Al7Cu(010) (Cmmm, orthorhombic), 11.5 Å thick film; MACE-MPA-0 (machine-learned potential); surface energy σ: 0.8 J m-2
Al2CTe (R3m), (11-20) surface, 7.3 Å film; DFT-PBEsol; surface energy σ: 0.6 J m-2
GaLiSe2(11-20) (R3m, rhombohedral), 6.1 Å thick film; optB88-vdW (remark: doubtful: it includes the strain energy of another functional's geometry); surface energy σ: 0.5 J m-2
L12 Pd3Sn (Pm-3m), (111) surface, 11.7 Å film; PET-MAD-S 1.6 (machine-learned potential); surface energy σ: 1.3 J m-2
Al2W(100) (Cmmm, orthorhombic), 3.7 Å thick film; DFT (LDA); surface energy σ: 2.0 J m-2
ordered Zr0.5Ti0.5Si(010) (Pmc2_1, orthorhombic), 15.4 Å thick film; SevenNet-l3i5 (machine-learned potential); surface energy σ: 2.0 J m-2
ordered PtGe0.5Si0.5(100) (Pmma, orthorhombic), 4.9 Å thick film; SevenNet-l3i5 (machine-learned potential); surface energy σ: 0.7 J m-2
K2NaAlAs2 (Ibam), (010) surface, 22.7 Å film; DFT (LDA) (remark: doubtful: it includes the strain energy of another functional's geometry); surface energy σ: 0.2 J m-2
HfWO4 (Cmmm), (100) surface, 10.1 Å film; DFT-PBEsol; surface energy σ: 1.2 J m-2
Mn2P(10-10) (P-62m, hexagonal), 5.2 Å thick film; PET-OMat-S (machine-learned potential); surface energy σ: 1.9 J m-2
Cd3Th(0001) (P6_3/mmc, hexagonal), 4.9 Å thick film; r2SCAN+SOC (remark: doubtful: it includes the strain energy of another functional's geometry); surface energy σ: 1.0 J m-2
WGeSi(001) (Cmcm, orthorhombic), 4.6 Å thick film; PET-MAD-S 1.6 (machine-learned potential); surface energy σ: 1.8 J m-2